a 3-atom Au cluster on bare NiAl(110), lowest flat-lying form / r2SCAN+rVV10 / r_min(Au-Au) within the cluster 2.86 Å / nearest-neighbor distance to a surface Al atom 2.53 Å / Bader net charge on the supported cluster (positive = electron-deficient) -2.00 e / Hirshfeld net spin population N↑ − N↓ of the cluster 0.0 Bohr magnetons / adhesion energy relative to the free cluster frozen in its supported geometry (positive = bound) 7.77 eV
4-atom gold cluster supported on clean CoSi2(111) with Si-Co-Si trilayer termination, minimum-energy surface-parallel geometry / r2SCAN+rVV10 / r_min(Au-Au) within the cluster 2.74 Å / nearest-neighbor distance to a surface Si atom 2.45 Å / Bader net charge on the supported cluster (positive = electron-deficient) -1.56 e / Hirshfeld net spin population N↑ − N↓ of the cluster 0.0 Bohr magnetons / adhesion energy relative to the free cluster frozen in its supported geometry (positive = bound) 10.00 eV